DFT results

ScAsTe (P4/nmm) | r2SCAN+D4 | formation energy -1.11 eV/atom
WMn2P12 (C2/c) | r2SCAN | formation energy -0.32 eV/atom